Simulation summary

[CCSD(T)//ωB97X-D3(BJ)] gaseous B(NH2)3, name: triaminoborane (remark: not checked against measurements): adiabatic ionization energy = 9.08 eV
[rev-vdW-DF2] surface species SiIOCH(CH₂N(CH₃)₂)(CH₃) on mixed-terminated (Ni/Si) NiSi(111): net Bader charge of the adsorbate = -0.17 e, change in work function due to adsorption of one adsorbate per 1.16 nm² = -1.07 eV, top harmonic vibrational frequency of the adsorbed species = 3058 cm-1